DFT results

vdW-DF-cx run on Al1 As1 Cl1 Cu1 in R3m, No. 160, +2.4% equibiaxial strain in (0001), other strain components zero finished: me* = 0.18 m₀
r²SCAN run on Sb2 Se3, sheet finished: me* = 0.15 m₀
PBE+D3(BJ) run on Se5 Te1 in C2, No. 5, (010) in-plane biaxial strain of +1.5% (remark: doubtful: the gap is so narrow that the bands may be inverted) finished: me* = 0.07 m₀
PBE run on In2 N5 Sc2 Y1 in Cm, No. 8, (001) in-plane biaxial strain of -3% finished: me* = 0.42 m₀
rev-vdW-DF2 run on Mo2 S1 Te3 in P3m1, No. 156, (0001) in-plane biaxial strain of -2% finished: me* = 0.49 m₀
PBE run on Al3 In1 O6 in Cm, No. 8 finished: me* = 0.34 m₀
LAK run on Ge2 Hf1 O8 Zr1 in I-4, No. 82 finished: me* = 1.02 m₀
r²SCAN run on YAlPAs in R3m finished: me* = 0.52 m₀